Simulation summary

lanthanum oxytelluride in I4/mmm, no. 139, Mg at the La position, under the most favorable growth conditions for the defect | r2SCAN with HSE06 band edges | defect formation energy at the valence band maximum (q = 0): 1.97 eV | defect formation energy at the valence band maximum (q = -1): 1.98 eV
CuZnGaSe3 in Cm, interstitial H, in the growth that favours it most | r2SCAN with HSE06 band edges | defect formation energy at the valence band maximum (q = +1): 1.16 eV | defect formation energy at the valence band maximum (q = 0): 2.28 eV | defect formation energy at the valence band maximum (q = -1): 2.84 eV
orthorhombic yttrium(III) fluoride in Pnma, no. 62, interstitial C diffusion, q = +4 | HSE06 | energy barrier for migration along [0 1 0]: 2.12 eV
ZnSnSbAs in Cc, C on Sb's site | HSE06 | (-1/0) charge transition level above the VBM: 0.01 eV | (-1/0) charge transition level below the CBM: 0.50 eV
Y3Pd4 in R-3, neutral Pd vacancy, site 3a at 0 0 0, Pd-rich | r2SCAN | formation energy E_f: 1.6 eV
HfBa4O6 in R-3c, no. 167, Ba_Hf + Hf_Ba antisite pair, charge: 0 | r2SCAN | formation energy of a close antisite pair: 1.47 eV
Ta2Bi4O11 in P-1, no. 2, W at the Ta position, Wyck. 2i, x/a = 0.41, y/b = 0.2, z/c = 0.69 | HSE06 | (0/+1) charge transition level above the VBM: 2.96 eV | (0/+1) charge transition level below the CBM: 1.10 eV | (-1/0) charge transition level above the VBM: 3.33 eV | (-1/0) charge transition level below the CBM: 0.73 eV
InPS4 in I-4, no. 82, S on the In site | HSE06 | (-1/0) charge transition level above the VBM: 1.06 eV | (-1/0) charge transition level below the CBM: 2.43 eV
KBi4F13 in I-4, Mg on Bi's site, in the growth that favours it most | r2SCAN with HSE06 band edges (remark: further charges may be stable) | defect formation energy at the valence band maximum (q = 0): 1.34 eV | defect formation energy at the valence band maximum (q = -1): 2.91 eV
In11Sr3 in Immm, no. 71, (100)-oriented surface, In11Sr3 termination above In11Sr3 | r2SCAN | surface relaxation Δz of the outer Sr atoms (relative to the slab center, outward positive): -0.06 Å
anatase titanium(IV) oxide in I41/amd, no. 141, interstitial Br diffusion, q = +1 | r2SCAN | Em (3D): 1.08 eV
Al10Mn in Fd-3m, no. 227, (110)-oriented surface, 5 Al termination above 2 Al | r2SCAN | vacuum work function: 4.3 eV
Sc2TiRh5B2 in P4/mbm, (110) surface, ending in half a plane of Ti over ScRh2 | r2SCAN | vacuum work function: 3.8 eV
HfZrO4 in Pc, Al on Zr's site next to Sc on Hf's site, an ordered alloy | HSE06 (remark: Al_Zr–Sc_Hf(+2) can rearrange into a lower defect; the host may rearrange around Al_Zr–Sc_Hf(+2); Al_Zr–Sc_Hf can rearrange into a lower defect; the host may rearrange around Al_Zr(+1); the host may rearrange around Sc_Hf(+1)) | complex binding energy for Fermi level at the host's own trapped hole's level (isolated defects minus complex): 1.06 eV
Nb7BaO9 in P4/mmm, no. 123, O vacancy hopping, path: the easiest that leads in all three directions | r2SCAN on a learned potential's paths | migration barrier Em for 3D percolation: 4.07 eV
BeZn3Se4 in P-43m, no. 215, Al at the Be position, under the most favorable growth conditions for the defect | r2SCAN with HSE06 band edges | defect formation energy at the valence band maximum (q = +1): -1.63 eV | defect formation energy at the valence band maximum (q = 0): 1.33 eV | defect formation energy at the valence band maximum (q = -1): 4.66 eV
Al2Zn2La in I4/mmm, no. 139, (112)-oriented surface, Zn termination above LaAl2 | r2SCAN | vacuum work function: 3.7 eV
NbTaCu6Se8 in F-43m, no. 216, N at the Se position, 16e Wyckoff site, (x, y, z) = (0.12, 0.12, 0.12) | r2SCAN with HSE06 band edges (remark: further charges may be stable) | unpaired-spin count for q = 0: 1 | unpaired-spin count for q = -1: 0.00
In3AsSe6 in P-1, Se on As's site | DD-RSH-CAM | (0/+1) charge transition level above the VBM: 0.77 eV | (0/+1) charge transition level below the CBM: 0.83 eV | (-1/0) charge transition level above the VBM: 1.05 eV | (-1/0) charge transition level below the CBM: 0.55 eV
GaZnAsS in R3m, no. 160, Co at the Zn position | r2SCAN with HSE06 band edges (remark: further charges may be stable) | (-1/0) charge transition level above the VBM: 1.18 eV | (-1/0) charge transition level below the CBM: 0.73 eV
barium orthoborate in R-3c, no. 167, (0001)-oriented surface, BO3 termination above 3 Ba | r2SCAN | surface energy γ: 0.5 J/m2
Ba3As14 in P21/c, no. 14, Sn at the As position, 4e Wyckoff site, (x, y, z) = (0.34, 0.72, 0.72) | DD-RSH-CAM (remark: further charges may be stable) | (-1/0) charge transition level above the VBM: 0.44 eV | (-1/0) charge transition level below the CBM: 1.38 eV
WNbBa2O6 in Fm-3m, no. 225, neutral W vacancy, W-rich | r2SCAN+U | net moment change: 4 Bohr magnetons
C4H12CaO10 in P-1, no. 2, (001)-oriented surface, a half-occupied layer of O termination above 2 H | r2SCAN+rVV10 | surface relaxation Δz of the outer O atoms (relative to the slab center, outward positive): 0.13 Å
BiBrCl2 in Cm, no. 8 | HSE06 | calculated bandgap in the monolayer limit: 4.11 eV
orthorhombic yttrium molybdate in Pbcn, no. 60, (010)-oriented surface, 2 O termination above 2 O, Mo and 2 Mo, from the bulk band edges | r2SCAN | ionization potential (IP): 9.8 eV
sodium hexachlorozirconate(IV) in R-3, no. 148 | r2SCAN+rVV10 | heat of formation: -2.2 eV/atom; vs lab value: Na2ZrCl6 (P-3m1): formation enthalpy -1835 kJ/mol (298 K)
AlY5Te4 in I4/m, no. 87, (110)-oriented surface, Te termination above Y and Te | r2SCAN+rVV10 | mean of the two principal surface stresses (tension positive): 0.7 N/m
CsNa8B21O36 in I-4, Be on B's site, site 2c at 0 0.5 0.25 | r2SCAN with HSE06 band edges (remark: further charges may be stable) | (-1/0) charge transition level above the VBM: 2.12 eV | (-1/0) charge transition level below the CBM: 4.44 eV
silver chromium disulfide in R3m, no. 160, neutral S vacancy, 3a site (0, 0, 0.42), S-rich conditions | r2SCAN | unrelaxed formation energy E_f: 3.22 eV | net moment change: 0.0 Bohr magnetons
half-Heusler SnPtTh, (111)-oriented surface, Sn termination above Pt, from the bulk band edges | r2SCAN | ionization potential (IP): 4.8 eV
monocalcium gallate in Pna21, no. 33, N at the O position, 4a (0.09, 0.13, 0.52), allowed μi giving the lowest defect ΔHf | r2SCAN with HSE06 band edges | defect formation energy at the valence band maximum (q = +3): -2.22 eV | defect formation energy at the valence band maximum (q = +2): -1.13 eV | defect formation energy at the valence band maximum (q = 0): 2.54 eV | defect formation energy at the valence band maximum (q = -1): 5.31 eV